{"compound": "mercury titanium bromide Hg3Ti5Br10", "space_group": "#11", "method": "rev-vdW-DF2", "ρ [g/cc]": 6.18, "energy above the convex hull of competing phases [meV per atom]": 8}
{"compound": "vanadium pentoxide", "space_group": "#62", "method": "r2SCAN+rVV10", "ρ [g/cc]": 3.49, "E_coh per atom [eV/atom]": 5.91, "measured": "V2O5 (Pmmn): density 3.35 g/cm³ (298 K), cohesive energy 5.56 eV per atom"}
{"compound": "Y2Rh2Si", "space_group": "C2/c", "method": "r²SCAN", "ρ [g/cc]": 7.03, "energy above the convex hull of competing phases [meV per atom]": 45, "E_coh per atom [eV/atom]": 5.75, "total DOS at the Fermi energy [per eV per atom]": 0.65}
{"compound": "Zr7Pb3C4H4", "space_group": "#166", "method": "GGA-PBEsol", "ρ [g/cc]": 8.26, "energy above the convex hull of competing phases [meV per atom]": 33, "total DOS at the Fermi energy [per eV per atom]": 0.21}
{"compound": "Cu2MgSiTe4", "space_group": "#121", "method": "r2SCAN+rVV10", "ρ [g/cc]": 5.23, "energy above the convex hull of competing phases [meV per atom]": 25, "E_coh per atom [eV/atom]": 3.43}
{"compound": "Pd2PtAl6", "space_group": "Immm", "method": "GGA-PBEsol", "ρ [g/cc]": 6.17, "energy above the convex hull of competing phases [meV per atom]": 51, "total DOS at the Fermi energy [per eV per atom]": 0.38}
{"compound": "BaLa2W6Si6C3", "space_group": "#123", "method": "r²SCAN", "ρ [g/cc]": 9.46, "energy above the convex hull of competing phases [meV per atom]": 53, "E_coh per atom [eV/atom]": 6.36, "total DOS at the Fermi energy [per eV per atom]": 0.35}
{"compound": "Nd6Mg22Zr", "space_group": "R3m", "system": "no spin", "method": "r²SCAN", "ρ [g/cc]": 3.30, "total DOS at the Fermi energy [per eV per atom]": 0.659}
{"compound": "Zr-Al compound Zr3Al", "space_group": "#223", "method": "r²SCAN", "ρ [g/cc]": 5.86, "E_coh per atom [eV/atom]": 5.42, "total DOS at the Fermi energy [per eV per atom]": 0.918, "measured": "Zr3Al (Pm-3m): density 5.971 g/cm³ (X-ray density)"}
{"compound": "Ce2Ho3Pa3O16", "space_group": "P-4m2", "method": "HSE", "ρ [g/cc]": 9.36, "energy above the convex hull of competing phases [meV per atom]": 8}
{"compound": "silver subfluoride (Ag2F)", "space_group": "P-3m1", "method": "r²SCAN", "ρ [g/cc]": 8.77, "energy above the convex hull of competing phases [meV per atom]": -35, "E_coh per atom [eV/atom]": 3.05, "total DOS at the Fermi energy [per eV per atom]": 0.11, "measured": "density 8.57 g/cm³"}
{"compound": "mercury tin selenide HgSn9Se18", "space_group": "#166", "method": "r2SCAN+rVV10", "ρ [g/cc]": 5.89, "energy above the convex hull of competing phases [meV per atom]": 41, "E_coh per atom [eV/atom]": 3.27, "total DOS at the Fermi energy [per eV per atom]": 0.30}
{"compound": "strontium zinc aluminum silicide Sr4Zn3Al3Si17", "space_group": "#161", "method": "r²SCAN", "ρ [g/cc]": 3.21, "energy above the convex hull of competing phases [meV per atom]": 78, "E_coh per atom [eV/atom]": 3.94, "total DOS at the Fermi energy [per eV per atom]": 0.22}
{"compound": "MgTi2O3", "space_group": "R-3m", "method": "r²SCAN", "ρ [g/cc]": 4.94, "energy above the convex hull of competing phases [meV per atom]": 77, "E_coh per atom [eV/atom]": 6.05}
{"compound": "Pt-Zn-Ga compound PtZnGa", "space_group": "#62", "method": "r2SCAN+rVV10", "ρ [g/cc]": 12.18, "energy above the convex hull of competing phases [meV per atom]": 17, "E_coh per atom [eV/atom]": 4.16, "total DOS at the Fermi energy [per eV per atom]": 0.23}
{"compound": "yttrium platinum telluride Y2PtTe2", "space_group": "#62", "method": "r2SCAN+rVV10", "ρ [g/cc]": 7.62, "energy above the convex hull of competing phases [meV per atom]": 158, "E_coh per atom [eV/atom]": 5.34, "total DOS at the Fermi energy [per eV per atom]": 0.10}
{"compound": "aluminum niobium chloride AlNbCl8", "space_group": "#15", "method": "r2SCAN+rVV10", "ρ [g/cc]": 2.77, "energy above the convex hull of competing phases [meV per atom]": 3, "E_coh per atom [eV/atom]": 3.79}
{"compound": "In2Si2O7", "space_group": "Fd-3m", "method": "r²SCAN", "ρ [g/cc]": 6.30, "E_coh per atom [eV/atom]": 5.49, "measured": "In2Si2O7 (C2/m): density 5112 kg/m³"}
{"compound": "ordered Ga0.5Al1.5Te3", "space_group": "#1", "method": "r2SCAN+rVV10", "ρ [g/cc]": 4.79, "energy above the convex hull of competing phases [meV per atom]": 7, "E_coh per atom [eV/atom]": 3.41}
{"compound": "CsSc2As2", "space_group": "I4/mmm", "method": "r2SCAN+rVV10", "ρ [g/cc]": 3.90, "energy above the convex hull of competing phases [meV per atom]": 161, "E_coh per atom [eV/atom]": 4.19, "total DOS at the Fermi energy [per eV per atom]": 0.27}
{"compound": "thorium indium arsenide Th5InAs4", "space_group": "#63", "method": "r²SCAN", "ρ [g/cc]": 9.39, "energy above the convex hull of competing phases [meV per atom]": 32, "E_coh per atom [eV/atom]": 5.69, "total DOS at the Fermi energy [per eV per atom]": 0.66}
{"compound": "tantalum gold carbide Ta5Au4C3", "space_group": "#164", "method": "r²SCAN", "ρ [g/cc]": 16.32, "energy above the convex hull of competing phases [meV per atom]": 23, "E_coh per atom [eV/atom]": 6.81, "total DOS at the Fermi energy [per eV per atom]": 0.53}
{"compound": "Pt-Cu-Zn compound PtCuZn2", "space_group": "#139", "method": "r²SCAN", "ρ [g/cc]": 12.07, "energy above the convex hull of competing phases [meV per atom]": -11, "E_coh per atom [eV/atom]": 3.53, "total DOS at the Fermi energy [per eV per atom]": 0.29}
{"compound": "yttrium gallium telluride Y5GaTe5", "space_group": "#12", "method": "r2SCAN+rVV10", "ρ [g/cc]": 5.62, "energy above the convex hull of competing phases [meV per atom]": 36, "E_coh per atom [eV/atom]": 4.89, "total DOS at the Fermi energy [per eV per atom]": 0.11}
{"compound": "HfTi3O8", "space_group": "P-1", "method": "r2SCAN+rVV10", "ρ [g/cc]": 5.00, "energy above the convex hull of competing phases [meV per atom]": 40, "E_coh per atom [eV/atom]": 7.15}
{"compound": "Mn-Ni-Ir compound MnNi6Ir", "space_group": "#225", "method": "r²SCAN", "ρ [g/cc]": 10.86, "energy above the convex hull of competing phases [meV per atom]": 3, "E_coh per atom [eV/atom]": 4.90, "total DOS at the Fermi energy [per eV per atom]": 0.86}
{"compound": "Sr4LaThW4N12", "space_group": "#65", "method": "r²SCAN", "ρ [g/cc]": 8.37, "energy above the convex hull of competing phases [meV per atom]": -16, "E_coh per atom [eV/atom]": 6.06, "total DOS at the Fermi energy [per eV per atom]": 0.22}
{"compound": "potassium iron titanium oxide K2FeTiO4", "space_group": "#29", "method": "r2SCAN+U", "ρ [g/cc]": 3.18, "energy above the convex hull of competing phases [meV per atom]": 28}
{"compound": "GaClF2", "space_group": "#14", "method": "r2SCAN+rVV10", "ρ [g/cc]": 3.50, "energy above the convex hull of competing phases [meV per atom]": 50, "E_coh per atom [eV/atom]": 3.90}
{"compound": "TaNb11Si11B", "space_group": "#1", "method": "r²SCAN", "ρ [g/cc]": 7.02, "energy above the convex hull of competing phases [meV per atom]": 76, "E_coh per atom [eV/atom]": 6.26, "total DOS at the Fermi energy [per eV per atom]": 0.47}
{"compound": "HgNb8P4Se8", "space_group": "P-6m2", "method": "r2SCAN+rVV10", "ρ [g/cc]": 6.49, "E_coh per atom [eV/atom]": 5.26, "total DOS at the Fermi energy [per eV per atom]": 0.326}
{"compound": "cadmium tin arsenide", "space_group": "#115", "method": "r2SCAN+rVV10", "ρ [g/cc]": 5.66, "energy above the convex hull of competing phases [meV per atom]": 24, "E_coh per atom [eV/atom]": 2.89, "total DOS at the Fermi energy [per eV per atom]": 0.01, "measured": "CdSnAs2 (chalcopyrite, I-42d): density 5.72 g/cm³"}